Simulation summary

| crystal | symmetry | theory | TDDFT absorption depth at 30.4 nm [nm] | TDDFT absorption depth at 58.4 nm [nm] | reflectivity at 30.4 nm (TDDFT) [%] | reflectivity at 58.4 nm (TDDFT) [%] | absorption length ratio L_abs(30.4 nm)/L_abs(58.4 nm) |
|---|---|---|---|---|---|---|---|
| lithium aluminum disulfide | I-42d | DFT-LDA | 421.0 | 26.7 | 0.15 | 5.8 | 15.8 |